{"compound": "P absorbed interstitially just under the Si-terminated IrSi(011) surface", "system": "axis convention b < a < c, θ(P) = 1.3 nm⁻², preferred site between 2.15 and 4.3 Å deep", "method": "rev-vdW-DF2", "remark": "a whole plane shifted sideways, so it may depend on the slab's size", "P vibrational frequency (lowest of three modes, frozen lattice) [1/cm]": 345, "ν_mid(P) (middle of 3 modes, fixed host) [1/cm]": 375, "highest of three vibrational eigenfrequencies with only the P atom free to move [1/cm]": 464}